Computed values

| formula | symmetry | system | method | V/N [Å³ per atom] |
|---|---|---|---|---|
| C8H6I4 | #2 | at a pressure of 4.5 GPa | DFT (LDA) | 13.1 |